Computed values

When Cd3Zn2SeTe4 (space group I-4m2, no. 119) is calculated with r2SCAN meta-GGA, the formation energy from the elements is -0.58 eV/atom.
When GaAl3AsSb3 (space group P3m1) is calculated with r2SCAN meta-GGA, the formation energy from the elements is -0.28 eV/atom.
We ran PET-OMAD-S (machine-learned potential) on MgCdHgS3 (space group P-4m2, no. 115) and found that its formation energy from the elements is -0.74 eV/atom.
When Bi4SeS3Te2 (space group Pm, no. 6) is calculated with rVV10, the formation energy from the elements is -0.33 eV/atom.
We ran DFT (PBEsol) on CdHg3Zn2Te6 (space group P3m1, no. 156) and found that its formation energy from the elements is -0.25 eV/atom.
When CuAg2In (space group I4/mmm, no. 139) is calculated with MACE-MPA-0 (machine-learned potential), the formation energy from the elements is 0.02 eV/atom.
We ran PBEsol+SOC on YHfIrZn (space group F-43m, no. 216) and found that its formation energy from the elements is -0.51 eV/atom.
We ran MS-PBEl on Mg4IrAgSn2 (space group P-6m2, no. 187) and found that its formation energy from the elements is -0.29 eV/atom.